{"formula": "bilayer with boron nitride on top of zirconium nitride bromide", "xc": "r²SCAN+rVV10", "interlayer binding energy [meV/Å²]": 15.1, "interlayer distance [Å]": 3.42, "dipole-induced potential step at the interface [eV]": -0.0669}
{"formula": "bilayer with In2Se3-tet on top of SnSb2Te4", "xc": "r²SCAN+rVV10", "interlayer binding energy [meV/Å²]": 13.3, "interlayer distance [Å]": 3.59, "dipole-induced potential step at the interface [eV]": 0.00753}
{"formula": "bilayer with germanium monohydride on top of MgAl2Se4", "xc": "r²SCAN+rVV10", "interlayer binding energy [meV/Å²]": 7.92, "interlayer distance [Å]": 2.78, "dipole-induced potential step at the interface [eV]": 0.0308}
{"formula": "bilayer with MgAl2Se4 on top of tin disulfide", "xc": "r²SCAN+rVV10", "remark": "unreliable, as it has next to no gap", "interlayer binding energy [meV/Å²]": 11.9, "interlayer distance [Å]": 3.54}
{"formula": "PdSe2 on PtSe2", "xc": "r²SCAN+rVV10", "interlayer binding energy [meV/Å²]": 15.6, "interlayer distance [Å]": 3.26, "dipole-induced potential step at the interface [eV]": -0.0348}
{"formula": "CF on BiITe", "xc": "r²SCAN+rVV10", "interlayer binding energy [meV/Å²]": 11.1, "interlayer distance [Å]": 3.23}
{"formula": "WSTe on MoSeS", "xc": "r²SCAN+rVV10", "remark": "unreliable, as it has next to no gap", "interlayer binding energy [meV/Å²]": 18.6, "interlayer distance [Å]": 3.63, "dipole-induced potential step at the interface [eV]": -0.331}
{"formula": "HgI2 on MoSi2N4", "xc": "r²SCAN+rVV10", "interlayer binding energy [meV/Å²]": 12.2, "interlayer distance [Å]": 3.49, "dipole-induced potential step at the interface [eV]": 0.0840}
{"formula": "bilayer with calcium iodide on top of WSi2N4", "xc": "r²SCAN+rVV10", "interlayer binding energy [meV/Å²]": 12.5, "interlayer distance [Å]": 3.55, "dipole-induced potential step at the interface [eV]": 0.0348}
{"formula": "bilayer with WSeTe on top of platinum ditelluride", "xc": "r²SCAN+rVV10", "interlayer binding energy [meV/Å²]": 15.6, "interlayer distance [Å]": 3.91, "dipole-induced potential step at the interface [eV]": -0.141}
{"formula": "SnS2 on Mo0.5W0.5Se2", "xc": "r²SCAN+rVV10", "interlayer binding energy [meV/Å²]": 14.8, "interlayer distance [Å]": 3.45, "dipole-induced potential step at the interface [eV]": 0.0244}
{"formula": "bilayer with SrFI on top of In2Se3-oct", "xc": "r²SCAN+rVV10", "interlayer binding energy [meV/Å²]": 10.0, "interlayer distance [Å]": 3.71, "dipole-induced potential step at the interface [eV]": -0.0929}
{"formula": "bilayer with platinum diselenide on top of gallium selenide", "xc": "r²SCAN+rVV10", "interlayer binding energy [meV/Å²]": 13.2, "interlayer distance [Å]": 3.54, "dipole-induced potential step at the interface [eV]": 0.109}
{"formula": "WSi2N4 on SbI3", "xc": "r²SCAN+rVV10", "interlayer binding energy [meV/Å²]": 13.8, "interlayer distance [Å]": 3.54, "dipole-induced potential step at the interface [eV]": -0.0565}
{"formula": "bilayer with antimony telluride on top of platinum dioxide", "xc": "r²SCAN+rVV10", "interlayer binding energy [meV/Å²]": 17.4, "interlayer distance [Å]": 3.01}
{"formula": "bilayer with molybdenum disulfide on top of WSSe", "xc": "r²SCAN+rVV10", "interlayer binding energy [meV/Å²]": 18.0, "interlayer distance [Å]": 3.49, "dipole-induced potential step at the interface [eV]": 0.0776}
{"formula": "bilayer with cadmium chloride on top of molybdenum ditelluride", "xc": "r²SCAN+rVV10", "interlayer binding energy [meV/Å²]": 12.0, "interlayer distance [Å]": 3.64, "dipole-induced potential step at the interface [eV]": -0.0501}
{"formula": "bilayer with bismuth oxyiodide on top of In2Se3-tet", "xc": "r²SCAN+rVV10", "interlayer binding energy [meV/Å²]": 11.2, "interlayer distance [Å]": 3.68, "dipole-induced potential step at the interface [eV]": -0.0323}
{"formula": "bilayer with cadmium bromide on top of MoSi2N4", "xc": "r²SCAN+rVV10", "interlayer binding energy [meV/Å²]": 14.5, "interlayer distance [Å]": 3.39, "dipole-induced potential step at the interface [eV]": 0.0230}
{"formula": "bilayer with CH on top of germanium selenide", "xc": "r²SCAN+rVV10", "interlayer binding energy [meV/Å²]": 16.0, "interlayer distance [Å]": 2.70, "dipole-induced potential step at the interface [eV]": -0.190}
{"formula": "bilayer with MoSTe on top of antimony triiodide", "xc": "r²SCAN+rVV10", "interlayer binding energy [meV/Å²]": 12.9, "interlayer distance [Å]": 3.87, "dipole-induced potential step at the interface [eV]": -0.0116}
{"formula": "bilayer with PtSTe on top of ZrSeS", "xc": "r²SCAN+rVV10", "remark": "unreliable, as it has next to no gap", "interlayer binding energy [meV/Å²]": 14.7, "interlayer distance [Å]": 3.55, "dipole-induced potential step at the interface [eV]": -0.263}
{"formula": "bilayer with PtSeS on top of W0.25Mo0.75Se2", "xc": "r²SCAN+rVV10", "interlayer binding energy [meV/Å²]": 16.2, "interlayer distance [Å]": 3.40, "dipole-induced potential step at the interface [eV]": 0.142}
{"formula": "bilayer with hafnium nitride bromide on top of tin monosulfide", "xc": "r²SCAN+rVV10", "interlayer binding energy [meV/Å²]": 14.8, "interlayer distance [Å]": 3.51, "dipole-induced potential step at the interface [eV]": -0.128}